DFT (r2SCAN) run on Na2MnZr2S6 (space group C2/m) finished: mh* (∥ b) = 2.8 m_e, hole effective mass perpendicular to the bc plane = 4.7 m_e, c-axis hole effective mass = 16 m_e
DFT (r2SCAN) run on HfZn2Al (space group P4/mmm) finished: ΔEf = -0.36 eV atom⁻¹
DFT (r2SCAN) run on TmRuGe (space group Pnma) finished: nearest-neighbour Ru–Ge distance = 2.51 Å, nearest-neighbour Tm–Ru distance = 2.89 Å
DFT (r2SCAN) run on Gd₂GeO₅ (space group C2/c) finished: average electron effective mass = 0.58 m_e
r2SCAN+U run on NaMgCo₂F₈ (space group Cmmm) finished: net magnetic moment μ = 0.00 μ_B/atom
DFT (r2SCAN) run on MgZn₃Al₂ (space group C2/c) finished: elastic modulus c44 = 37.2 GPa, elastic modulus c55 = 36.7 GPa, elastic modulus c66 = 26.5 GPa, elastic modulus c15 = 4.7 GPa, elastic modulus c25 = -8.5 GPa, elastic modulus c35 = -0.7 GPa
r2SCAN+rVV10 run on AgMnTe₂ (space group P2₁/m) finished: elastic modulus c44 = 12.4 GPa, elastic modulus c55 = 15.7 GPa, elastic modulus c66 = 16.0 GPa, elastic modulus c15 = 12.8 GPa, elastic modulus c25 = 1.7 GPa, elastic modulus c35 = 8.3 GPa
DFT (r2SCAN) run on C15 Laves phase BaPd₂ finished: number of electrons in occupied 5p states per Ba atom = 5.9, centroid of the occupied Ba 5p PDOS (EF = 0) = -14.12 eV, number of electrons in occupied 4d states per Pd atom = 9.5, centroid of the occupied Pd 4d PDOS (EF = 0) = -2.85 eV
DFT (r2SCAN) run on TiTa₅Mo₆ (space group Immm) finished: free-carrier plasma energy without interband screening = 7.04 eV, minimum Drude plasma frequency over polarization directions = 6.74 eV, lowest volume plasmon energy Ep = 11.22 eV, LSPR quality factor −ε′/ε″ (λ = 633 nm) = 0.14, percentage of solar radiation absorbed by an opaque slab = 33 %, visible transmittance T_vis at a film thickness of 10 nm = 26 %
DFT (r2SCAN) run on LiVCoAl (space group F4̄3m) finished: r2SCAN band gap without spin-orbit coupling = 0.46 eV
DFT (r2SCAN) run on TiCoGa₅ (space group P4/mmm) finished: shear elastic modulus = 60.0 GPa, Young's modulus E = 155 GPa, Poisson's ratio (μ) = 0.29, volumetric mass density = 7.24 g/cm3, bulk modulus = 122 GPa, A^U = 0.26
DFT (r2SCAN) run on TaNbRhPt (space group Pmmm) finished: average interband dielectric loss factor ε″ over the 800–2500 nm band = 21
DFT (r2SCAN) run on YScMo2C3 (space group Cm) finished: real part ε1 of the complex permittivity for 633 nm light = 5.8, imaginary permittivity ε″ at 633 nm = 15
DFT (r2SCAN) run on Ba6PtZn2 (space group P21/c) finished: total spin moment M_spin with spin–orbit coupling (SOC) = 0.14 μB per formula unit
r2SCAN+U shifted to the HSE06 gap run on BaCoF5 (space group C2/m) finished: direct absorption onset at α = 1 μm⁻¹ = 4.79 eV, computed absorption onset relative to the band gap = 0.73 eV, direct absorption onset at α = 10 μm⁻¹ = 5.00 eV, direct absorption coefficient at 589 nm = 0.00 per μm, η_max of an ideal 0.5 μm thick solar cell (direct transitions only) = 0.0 %
r2SCAN+U run on Rb₂MnZr₃O₈ (space group R3m) finished: effective mass of electrons in the (001) plane = 1.5 m_e, electron effective mass along [001] = 14 m_e